{"formula": "C3H9ClSi", "sg": "P21/m", "xc": "HSE06+D3", "volumetric mass density [g/cm3]": 1.153, "average distance from each atom to its closest neighbor [angstrom]": 1.218, "conventional-cell β [degrees]": 91.39}
{"formula": "MgCdZn2S4", "sg": "I-4m2", "xc": "r2SCAN", "volumetric mass density [g/cm3]": 4.633, "average distance from each atom to its closest neighbor [angstrom]": 2.511, "a [angstrom]": 5.245, "c-axis lattice parameter [angstrom]": 10.31, "mean bond length between the S site and its 6 nearest neighbours [angstrom]": 2.609}
{"formula": "Hg1 K2 Se4 Ti1", "sg": "I-42m", "xc": "HSE06", "volumetric mass density [g/cm3]": 4.752, "average distance from each atom to its closest neighbor [angstrom]": 2.671, "a [angstrom]": 8.233, "c-axis lattice parameter [angstrom]": 6.625, "mean bond length between the Ti site and its 4 nearest neighbours [angstrom]": 2.409}
{"formula": "Al3 Ni1 Pt1 Rh1", "sg": "P4mm", "xc": "r2SCAN", "volumetric mass density [g/cm3]": 9.221, "average distance from each atom to its closest neighbor [angstrom]": 2.545}